When the reaction O-H* + Ru(cymene)(chd) → O-Ru(cymene)(chd·H)* (Ru(cymene)(chd) = (1,3-cyclohexadiene)(p-cymene)ruthenium) on Cu2O(100) with 5.6 bridging OH/nm² (model of native copper oxide) (lateral cell area 1.43 nm², under 10 Pa of gas) is calculated with transition-state theory on r2SCAN+rVV10 (remark: this method missed its lab check on sticking probabilities; a lower path may exist; crowded by its periodic images), the Arrhenius activation energy of the reaction from the adsorbed state at 250 °C is 1.28 eV, the log10 A (s⁻¹), reaction from the adsorbed state, 250 °C is 11.2, the lg(k/s⁻¹) for the reaction starting from the adsorbed state, 250 °C is -1.1 and the log10(r_fwd / s⁻¹) per site at 250 °C, reverse reaction neglected is -3.7. When oxygen vacancy occupied by one hydrogen atom in amorphous InGaZnO4 (quench rate 3 K/ps) (averaged over sites) is calculated with HISS (remark: a learned potential made the glass; not checked against measurements; leaves out levels buried in the valence band, so may be too shallow; some of its traps are shallow in r2SCAN, and may ionise in a larger cell), the occupied defect-state KS energy minus CBM energy, charge -1 is -1.62 eV. We ran DFT-PBEsol on Pca2₁ HfO2 with 6.25% La on cation sites, compensated by vacancies on 1.56% of O sites (zero stress, single Hf30La2O63 SQS, homogeneous polarization switching via the tetragonal phase) (remark: not checked against measurements; the tetragonal structure is distorted) and found that its ΔE_sw (switching barrier) is 63.0 meV per formula unit, its ΔE between final and initial polarization states, E_final − E_initial, with dopants kept on their original sites is 41.4 meV per formula unit and its P_s = ΔP/2 along the c axis is 48.0 μC/cm2. When AlB2-type YSi2 (DFT-r2SCAN optimised crystal structure) is calculated with PBEsol + Boltzmann transport with a constant mean free path (remark: not checked against measurements; the lattice has imaginary phonons at 295 K in one or more functionals), the orbital MR (B ⊥ I, Bλ = 100 T nm, three-axis average) is 1.2 %, the orbital MR (B ⊥ I, Bλ = 1000 T nm, three-axis average) is 36 %, the three-axis-averaged longitudinal orbital magnetoresistance at Bλ = 100 T·nm is 0.87 % and the three-axis-averaged longitudinal orbital magnetoresistance at Bλ = 1000 T·nm is 20 %. When wurtzite Al0.67Sc0.33N with Ga on 16.7% of the cation sites ((0001) film at -3% biaxial strain, one quasi-random Al24Sc16Ga8N48 cell) is calculated with r2SCAN+rVV10, the volumetric mass density is 3.955 g/cm³, the effective polar-mode frequency perpendicular to the c-axis is 619 1/cm and the effective IR-active phonon frequency for E ∥ c is 547 1/cm. When Ga-doped, O-deficient tetragonal ZrO2 (P42/nmc) with Ga on 12.5% of cation sites and compensating vacancies on 3.12% of O sites (-2% biaxial strain relative to the polar phase's (111) plane, lowest-energy orientation for this phase, one Zr28Ga4O62 SQS cell) is calculated with r2SCAN+rVV10 (remark: the tetragonal cell is distorted, and is tetragonal only on average), the Z*(Ga), mean is 3.27 e, the Z*(Zr), mean is 5.33 e and the Z*(O), mean is -2.62 e. We ran r2SCAN with HSE06 band edges on interstitial Fe in β-Ga2O3 (space group C2/m) (in the growth that favours it most, with chemical potentials relative to the elements of 0 eV for Fe) (remark: a lower state may be missing; not checked against measurements) and found that its E_form at the VBM (q = +2) is -2.93 eV and its E_form at the VBM (q = +1) is 0.18 eV. We ran DFT-r2SCAN on an O atom (bonded to 1 In and 3 Zn; to 1 In and 2 Zn without the defect; 2.64 Å from the defect) at interstitial H (charge -1; as H on metal; nearest metals Zn at 1.7 Å, In at 1.9 Å, Zn at 2.5 Å, Ga at 3.0 Å and In at 3.1 Å) in amorphous In-Ga-Zn oxide (In:Ga:Zn = 3:1:1) (remark: such values missed their lab check; a learned potential made the glass; usually not the lowest form at this charge) and found that its ¹⁷O quadrupolar coupling constant C_Q is 4.15 MHz and its η (EFG) is 0.12.